Simulation summary

| Formula | Symmetry | Case | Method | Remark | Result |
|---|---|---|---|---|---|
| polar orthorhombic Hf0.5Zr0.5O2 (space group 29) with cation-site Er at 6.25% and compensating O vacancies on 1.56% of the O sublattice | - | in-plane cell vectors of the polar phase's (001) plane scaled by 0% biaxial strain, own orientation of lowest energy, one special quasi-random Hf15Zr15Er2O63 cell | PBEsol | not checked against measurements | energy difference from the polar Pca2_1 film, E − E_film(Pca2_1) 0.0 meV per formula unit |
| interstitial N2 molecule in a-GaZnO with Ga:Zn = 2:1 | - | void-adjacent site where it sits as molecular N2 in charge state 0, neither N bonded to a metal, E_F at the CBM, relative to N2 gas | DD-PBE0 | a learned potential made the glass; not checked against measurements; without dispersion; one site in one model | energy required to form the defect in charge state 0 0.97 eV |
| monoclinic HfO2 | - | point defect Nb_Hf, charge 0, spin 1/2, about C1 symmetry, nucleus: Hf with 7 O at 2.03 to 2.26 Å, 3.28 Å from the atom with the most spin | HSE06 | - | spin density integrated over the atom's Voronoi cell 0.000 electrons |
| a-SiO2 with F (reconstructed) | - | one impact of a neutral 25 eV Xe atom, incident along the surface normal, aim point 0.1 Å from the topmost Si, trajectory 0.89 Å from F (0.8 Å above the top) and 0.10 Å from Si (0.4 Å below the top), T = 0 K, depth measured down from the topmost host atom (negative above) | r2SCAN molecular dynamics | the total energy wasn't well conserved; one trajectory, not a mean; a learned potential made the glass | rise in potential energy 554.2 fs into the simulation 9.47 eV |
| diffusion of the Ni vacancy along the coincidence interface of NiAl(110) with O-terminated α-quartz SiO2(0001) | - | coincidence-site match of 15:8 surface cells, θ = 30°, SiO2 strain 2.9%, 0.8% | RPBE | the same calculation in r2SCAN missed its lab check; an idealized interface | ΔE_seg (reference: same defect in bulk NiAl, negative = segregation favored) -1.06 eV |
| OH-covered bixbyite In2O3(111), bridging OH site density 3.4 per nm² | - | reaction O-InMe2* + O3 → O-InMe(OOOMe)* (oxidant's insertion; following O-H* + InMe3 → O-InMe2* + CH4; the grafted In is bonded to one O and one OH of the surface), lateral cell area of 1.78 nm² | r2SCAN+rVV10 | - | formed In-O bond length in the final state (FS) 2.13 Å; formed C-O bond length in the final state (FS) 1.43 Å |
| InGaZnO4 | - | struck O lattice atom, layered, Ga/Zn ordering, b < a < c, PKA with 3 In and 1 Zn nearest neighbours, 182 atoms at 0 K, fired roughly 3° away from [100], 60° from the closest bond, track passing 0.9 Å from the In atom 3.9 Å ahead, one simulation of a 14.3 eV kick | RPBE on r2SCAN geometries | not checked against measurements; may depend on the k-points and the cell's size | stored defect energy after relaxation 5.79 eV |
| HfZrO4 | Pc | C on O's site, on the O site with 2 Hf + 2 Zr neighbours at a mean 2.19 Å, net spin 1 μB at charge +3 and 0 μB at charge +2 | r2SCAN | it has rearranged away from the named sites; such values missed their lab check | FWHM at 0 K of the luminescence from electron capture by a centre of charge +3 0.47 eV |
| hydrogen diffusion along the Σ5 (210)[001] symmetric tilt grain boundary in fcc gold | - | - | r2SCAN | this method missed its lab check | activation energy Q for diffusion parallel to [001], incl. any defect formation 0.20 eV; activation energy Q for diffusion parallel to [1-20], incl. any defect formation 0.22 eV; activation energy in the easiest direction minus the bulk value 0.03 eV; activation energy in the easiest direction minus the bulk value, plus the segregation energy -0.35 eV |
| ZnO | - | (Vac_Zn + S_O) complex, charge -2, Cs symmetry, local vibrational mode: the 4th highest of 4 found about its light atoms, in a phonon gap | r2SCAN | - | fractional contribution of a nearby zinc atom to the kinetic energy of the mode (4th highest of 4 such contributions) 0.06; kinetic energy distribution (KED) fraction for one zinc atom 2.23 Å from the defect's sulfur 0.04; kinetic energy distribution (KED) fraction for one zinc atom 2.24 Å from the defect's sulfur 0.03 |
| gas-phase ligand exchange between WH3Cl2 and BH3 to form WH4Cl and BH2Cl | - | - | collision-limit rate theory on PW6B95-D3(BJ)//ωB97X-D3(BJ) | not checked against measurements; no saddle was found, and the real rate may be far lower; the pair may be trapped as a complex; strong spin-orbit coupling is left out | log10 rate constant (upper bound, cm3 molecule-1 s-1, 100 °C, high-P limit) -16.0; log10 rate constant (upper bound, cm3 molecule-1 s-1, 200 °C, high-P limit) -14.4; log10 rate constant (upper bound, cm3 molecule-1 s-1, 300 °C, high-P limit) -13.3; log10 rate constant (upper bound, cm3 molecule-1 s-1, 400 °C, high-P limit) -12.5 |
| GaAs(100)-(2×2), ending in As dimers with one H each | - | etch step *Ga + *AsH + HF(g) + H2O(g) → *Ga-F + *AsH-H + H2O(g) (HF splitting its H-F bond over Ga and AsH, with H2O as the proton's relay), 1.28 nm² cell | r2SCAN+rVV10 | not checked against measurements | activation energy E_a, referenced to the adsorbed state 0.99 eV; energy of the transition state relative to the isolated reactants 0.04 eV; reverse barrier height referenced to the adsorbed products 0.49 eV |
| amorphous In-Ga-Zn oxide (In:Ga:Zn = 2:1:3) | - | O atom (bonded to 2 In and 2 Zn; 3.16 Å from the defect) at interstitial H (charge -1; as a hydroxyl; nearest metals In at 2.3 Å, In at 2.5 Å, Zn at 2.5 Å, Zn at 2.6 Å and Zn at 2.7 Å) | r2SCAN | not checked against measurements; a learned potential made the glass; metals trap two of the electrons, and in HSE06 such forms are almost never as stable as charge +1; without the cell's charged background, about 0.2 eV higher per unit of positive charge; with the core hole its sign may differ | initial-state O 1s core-level binding energy shift relative to the O average in the defect-free film -0.38 eV; O 1s binding energy shift in the initial-state approximation, relative to the same atom without the defect -0.03 eV |
| the reaction Ru(tmm)(CO)3(g) + HCHO(g) → Ru(s) + CH3CCH(g) + 1/2 C2H2(g) + 4 CO(g) + 3/2 H2(g) | - | tmm: trimethylenemethane | rev-vdW-DF2 | this method missed its lab check, putting depositions too far uphill | ΔE_el for the reaction 5.48 eV; reaction free energy at 200 °C with each gas at 1 bar 1.43 eV; reaction free energy at 300 °C with each gas at 1 bar 0.70 eV; reaction free energy at 400 °C with each gas at 1 bar -0.03 eV |
| fcc Ir Σ9 (221)[1-10] symmetrical tilt grain boundary containing Ti | - | solute coverage of 1.13 nm⁻² | RPBE | the same calculation in r2SCAN missed its lab check | minimum segregation energy over all sites, relative to the most stable bulk Ir site (negative if bound) -0.21 eV |
| the reaction HI* → H* + I* on Rh(111) precovered with 3.0 CH2CHCH2 per nm² | - | 1.01 nm² cell | RPBE//rev-vdW-DF2 | an adsorbed state may be short-lived; the saddle is mainly another motion than the bond's breaking; the reactant is unbound in this method, so this means little; the top lies below the separated reactants or products | E_a from the adsorbed reactant -0.09 eV |
| a-GaZnO (Ga:Zn = 1:5) | - | O atom (bonded to 1 Ga and 2 Zn; to 1 Ga and 3 Zn without the defect; 3.16 Å from the defect) at an O vacancy (charge +2; the missing O was bonded to 1 Ga and 3 Zn; nearest metals Zn at 2.3 Å, Zn at 2.4 Å, Zn at 2.5 Å, Ga at 3.1 Å and Zn at 3.4 Å) | HSE06 on r2SCAN geometries | such values missed their lab check; a learned potential made the glass; includes a lasting rearrangement of the glass; the sign means little, as η is near 1 | ¹⁷O NMR quadrupolar coupling parameter C_Q -5.75 MHz |
| a-GaZnO (Ga:Zn = 1:2) | - | O atom (bonded to 1 Ga and 3 Zn at 1.88 to 2.05 Å), pristine structure from quench run 4 | HSE06 on r2SCAN geometries | such values missed their lab check; a learned potential made the glass | ¹⁷O NMR quadrupolar coupling parameter C_Q 1.80 MHz |
| chlorine-passivated Si(100)-2×1 surface with a single Cl on every dimer atom | - | C atom (in C4H11O3P; bonded to 2 H and 2 C; C-C 1.53 Å) of reacted BuPO3H2 (bonded to the surface, from which Cl came loose), adsorbed at an areal density of 0.42/nm² | r2SCAN on r2SCAN+rVV10 geometries | other products may be lower | Bader atomic charge q(C) in the electronic ground state 0.04 e; q_Bader(C) with the core hole (hole charge included) -1.03 e; increase in the adsorbate's Bader electron population with the core hole (an overestimate of the charge transfer) 0.10 |
| gaseous IrCp(CO)(PF3) | - | name: carbonyl(cyclopentadienyl)(trifluorophosphine)iridium | binary-encounter-Bethe (BEB) theory on G0W0 levels//ωB97X-D3(BJ) | not checked against measurements | electron-impact TICS at 8 eV 0.0633 Å²; electron-impact TICS at 10 eV 0.790 Å²; electron-impact TICS at 12 eV 2.14 Å²; electron-impact TICS at 15 eV 4.42 Å²; electron-impact TICS at 20 eV 9.43 Å²; electron-impact TICS at 30 eV 17.6 Å² |
| glassy Ga2O3 | - | O atom (bonded to 3 Ga; 2.68 Å from the defect) at interstitial H (charge +1; as a hydroxyl; nearest metals Ga at 2.3 Å, Ga at 2.4 Å, Ga at 2.7 Å, Ga at 2.7 Å and Ga at 3.0 Å) | HSE06 on r2SCAN geometries | such values missed their lab check; a learned potential made the glass | ¹⁷O NMR quadrupolar coupling parameter C_Q 5.82 MHz |
| TiSi2 | Fddd, orthorhombic | randomly distributed Hf_Ti substitutional defects, c = 6.2/100 per lattice site, or 19% relative to Ti sites only | LDA on PBEsol geometries | - | electronic density of states at the Fermi energy, N(E_F) 0.38 states/(eV atom) |
| β-Si3N4 | - | (P_Si + P_Si) complex, μ_tot(q = 0) = 0 μB, μ_tot(q = -1) = 1 μB | r2SCAN | it has rearranged away from the named sites; one charge is never the lowest (negative U); such barriers missed their lab check, and real ones can be far lower | height of the crossing point above the initial-state minimum in the configuration coordinate diagram, hole capture at q = -1 1.22 eV |
| vacuum-separated Hf0.5Zr0.5O2 (001) slab containing 6 cation planes and constructed from the antipolar orthorhombic structure (space group Pbca) | - | indexed on a 10.0 × 5.2 × 5.1 Å cell, Hf and Zr in alternate planes, bare, doped with 1 Ge for Hf per 53 Å² cell, dopants in the outermost cation layer | r2SCAN+rVV10 | not checked against measurements | effective coordination number averaged over Ge sites 3.9; avg. bond length (Ge) 1.761 Å; average Bader charge on the germanium atoms 2.43 e; mean bond-vector change far from the dopant atoms 0.01 Å |
| Si vacancy decorated with 4 H atoms near the interface of HfO2 on Si(001) | - | 3.1 Å deep in Si, interface 1, top HfO2/Si(001) interface | r2SCAN | one site in one model; includes a wider rearrangement of the stack; the carrier is trapped on other atoms nearby; its depth differs with its charge; not checked against measurements | E_bind(4 H) referenced to free atoms, positive for binding, q = +1 for both initial and final states 11.52 eV |
| CH2C(CH)NCCHN* → CH2C(C)NCCHN* + H* on Co/Si-terminated CoSi2(110) | - | - | rev-vdW-DF2 | - | stretched C-H bond length in the TS geometry (bond breaking) 1.76 Å; ν‡ (magnitude of the imaginary frequency, fixed slab) 902 cm⁻¹; Q_ads^TS (Bader, net) -3.74 e; ZPE correction to the forward barrier -0.20 eV |
| F/Nb(100) (single adatom) | - | - | r2SCAN+rVV10 | this method missed its lab check on barriers | lowest hopping diffusion barrier 0.269 eV |
| W(CO)6(g) + 6 N2O(g) → W(s) + 6 CO2(g) + 6 N2(g) | - | - | ωB97M-V with measured sublimation enthalpies | this method missed its lab check | ΔH_rxn(298 K) -20.65 eV |
| GaN | - | (Ca_Ga + As_N) complex, lowest formation energy configuration for each q | r2SCAN | not checked against measurements | (+/2+) level relative to the valence band maximum 0.16 eV; pressure coefficient of the (+2/+1) transition level relative to the valence band maximum 5 meV/GPa; pressure coefficient of E_C − ε(+2/+1) 30 meV/GPa |
| the reaction Al(CH3)3* → Al(CH3)2* + CH3* on Al/Co-terminated CoAl(110) precovered with 17.6 Co per nm² | - | 0.91 nm² cell | optB88-vdW//rev-vdW-DF2 | the same calculation in rev-vdW-DF2 missed its lab check on clean surfaces' barriers; no saddle, as the path falls straight to the products; a reactant or product has no intact minimum; DFT didn't follow the whole path; further bonds break past the saddle | E_a,app along the proposed path (gas-phase reactant as reference) -0.90 eV |
| gaseous MoCl3(NEt2) | - | name: trichloro(diethylamido)molybdenum | binary-encounter-Bethe (BEB) theory on G0W0 levels//ωB97X-D3(BJ) | not checked against measurements | electron-impact TICS at 70 eV 29.6 Å²; electron-impact TICS at 100 eV 28.6 Å²; electron-impact TICS at 200 eV 22.4 Å²; electron-impact TICS at 500 eV 13.0 Å²; electron-impact TICS at 1000 eV 7.82 Å² |
| amorphous In-Ga-Zn oxide (In:Ga:Zn = 4:2:3) | - | Zn atom (bonded to 3 O; to 4 O without the defect; 2.01 Å from the defect) at an O vacancy (charge 0; the missing O was bonded to 2 In and 1 Zn; nearest metals In at 1.8 Å, Zn at 2.0 Å, In at 2.1 Å, In at 3.5 Å and Ga at 3.5 Å) | r2SCAN | such values missed their lab check; a learned potential made the glass | zinc-67 quadrupolar coupling C_Q 47.7 MHz; EFG asymmetry parameter η 0.43 |